First-principles data

formula; case; method; remark; minimum energy thermochemically required for the reaction at 0 K [eV]
gas-phase dissociative ionization e⁻ + Zr(MeCp)2Me(OMe) → Zr(MeCp)2Me + OCH3⁺ (rearranged) + 2 e⁻; -; ωB97M-V//ωB97X-D3(BJ); not checked against measurements; 11.50
electron-impact ion-pair formation from gas-phase CFCl giving CF⁺ and Cl⁻; -; ωB97M-V//ωB97X-D3(BJ); not checked against measurements; 8.98
ScH⁻ + H dissociation channel of electron attachment to an isolated ScH₂ molecule; -; B2GP-PLYP-D3(BJ)//ωB97X-D3(BJ); not checked against measurements; 2.07
gas-phase dissociative electron attachment e⁻ + CF3C≡CF → C3F3 + F⁻; parent molecule: tetrafluoropropyne; B2GP-PLYP-D3(BJ)//ωB97X-D3(BJ); not checked against measurements; 1.61
gas-phase dissociative ionization e⁻ + Ta(O)H(OiPr)2 → Ta(O)H(OiPr)⁺ + OiPr + 2 e⁻; -; B2GP-PLYP-D3(BJ)//ωB97X-D3(BJ); not checked against measurements; 12.73
gas-phase electron-impact dissociative ionization InH₂(NH₂) + e⁻ → NH₂⁺ + InH₂ + 2e⁻; -; PBE0-D3(BJ)//ωB97X-D3(BJ); not checked against measurements; 14.25
gas-phase ion-pair formation e⁻ + Ru(Me-amd)(CO)2 → Ru(Me-amd)(CO)⁻ + CO⁺ + e⁻; Me-amd: N,N'-dimethylacetamidinato; r2SCAN-D4//ωB97X-D3(BJ); not checked against measurements; 15.33
electron-impact ion-pair formation from gas-phase CClBr₂ giving CBr₂⁺ and Cl⁻; -; ωB97M-V//ωB97X-D3(BJ); not checked against measurements; 8.19
the gas-phase dissociative ionization e⁻ + FeCp(CO) → FeCp + CO⁺ + 2 e⁻; -; B2GP-PLYP-D3(BJ)//ωB97X-D3(BJ); "not checked against measurements; spin-contaminated; a ground state's spin is unsure"; 15.52
the gas-phase dissociative electron attachment e⁻ + AlCl2(OiPr) → AlCl(OiPr)⁻ + Cl; -; PBE0-D3(BJ)//ωB97X-D3(BJ); not checked against measurements; 3.03
dissociative attachment process e + WF₄(OH) → F⁻ + WF₃(OH) in the gas phase; -; r2SCAN-D4//ωB97X-D3(BJ); not checked against measurements; 1.79
gas-phase dissociative electron attachment e⁻ + MgHEt → MgEt + H⁻; -; PBE0-D3(BJ)//ωB97X-D3(BJ); not checked against measurements; 2.13
the gas-phase ion-pair formation e⁻ + Zn(CH2SiMe3)Cl → ZnCl⁻ + CH2SiMe3⁺ (rearranged) + e⁻; -; r2SCAN-D4//ωB97X-D3(BJ); not checked against measurements; 7.57
gas-phase electron-impact dissociative ionization SiF₃Cl + e⁻ → F⁺ + SiF₂Cl + 2e⁻; -; CCSD(T)//ωB97X-D3(BJ); not checked against measurements; 24.29
THF-loss channel leading to AlCl₃⁻ in gas-phase DEA to AlCl₃·THF; thf: tetrahydrofuran; ωB97M-V//ωB97X-D3(BJ); not checked against measurements; 0.37
the gas-phase dissociative ionization e⁻ + BMe2(PH3) → BMe2 + PH3⁺ + 2 e⁻; -; B2GP-PLYP-D3(BJ)//ωB97X-D3(BJ); not checked against measurements; 10.58
gas-phase dissociative ionization e⁻ + ZrCl3(NEtMe) → ZrCl2(NEtMe) + Cl⁺ + 2 e⁻; -; PBE0-D3(BJ)//ωB97X-D3(BJ); not checked against measurements; 17.96
gas-phase dissociative ionization e⁻ + Rh(acac)(C4H6) → Rh(C4H6)⁺ + acac + 2 e⁻; acac: acetylacetonato, ligand: butadiene; B2GP-PLYP-D3(BJ)//ωB97X-D3(BJ); not checked against measurements; 10.71
gas-phase dissociative ionization e⁻ + BMe2(NMe2) → BMe2⁺ + NMe2 + 2 e⁻; -; PBE0-D3(BJ)//ωB97X-D3(BJ); not checked against measurements; 11.16
the gas-phase dissociative electron attachment e⁻ + AlMeI2 → AlMeI + I⁻; -; PBE0-D3(BJ)//ωB97X-D3(BJ); not checked against measurements; 0.52
gas-phase dissociative ionization e⁻ + nPrOH → nPr⁺ (rearranged) + OH + 2 e⁻; parent molecule: 1-propanol; CCSD(T)//ωB97X-D3(BJ); -; 11.25
gas-phase dissociative electron attachment e⁻ + Ir(allyl)(CO)2 → Ir(CO)2⁻ + allyl; -; r2SCAN-D4//ωB97X-D3(BJ); not checked against measurements; 1.15
gas-phase EI fragmentation PtH₂ + e⁻ → [PtH]⁺ + H + 2e⁻; -; PBE0-D3(BJ)//ωB97X-D3(BJ); not checked against measurements; 12.37
gas-phase EI fragmentation SnF(NH₂)₂ + e⁻ → [Sn(NH₂)₂]⁺ + F + 2e⁻; -; ωB97M-V//ωB97X-D3(BJ); not checked against measurements; 11.62
gas-phase dissociative ionization e⁻ + HfCl2(NEtMe) → HfCl(NEtMe) + Cl⁺ + 2 e⁻; -; B2GP-PLYP-D3(BJ)//ωB97X-D3(BJ); "not checked against measurements; the spin-orbit correction may lower a closed shell slightly too much"; 18.07
gas-phase dissociative ionization e⁻ + W(O)Me → WO + CH3⁺ + 2 e⁻; -; B2GP-PLYP-D3(BJ)//ωB97X-D3(BJ); "not checked against measurements; a ground state's spin is unsure"; 12.40
gas-phase electron-impact dissociative ionization AlCl₂(OH₂) + e⁻ → Cl⁺ + AlCl(OH₂) + 2e⁻; -; r2SCAN-D4//ωB97X-D3(BJ); not checked against measurements; 16.88
electron-impact ion-pair formation from gas-phase C₂F₃ giving CF₂C⁺ and F⁻; parent molecule: trifluorovinyl radical; r2SCAN-D4//ωB97X-D3(BJ); not checked against measurements; 12.21
gas-phase dissociative electron attachment e⁻ + GaMe3(NH3) → GaMe2(NH3) + CH3⁻; -; CCSD(T)//ωB97X-D3(BJ); not checked against measurements; 3.32
gas-phase dissociative electron attachment e⁻ + In(NMe2)2 → In(NMe2) + NMe2⁻; -; CCSD(T)//ωB97X-D3(BJ); not checked against measurements; 0.13
gas-phase DEA channel NbF₅(AsH₃) + e⁻ → NbF₅⁻ + AsH₃; -; r2SCAN-D4//ωB97X-D3(BJ); not checked against measurements; -1.19
gas-phase DEA channel ZnCl(NC₄H₈) + e⁻ → ZnCl⁻ + NC₄H₈; ligand: pyrrolidino; B2GP-PLYP-D3(BJ)//ωB97X-D3(BJ); not checked against measurements; 0.74